Simulation summary

| Crystal | Space group | Method | Calculated VBM–CBM gap [eV] |
|---|---|---|---|
| Ta3Cr2 | R-3m | GGA-PBEsol | 0.00 |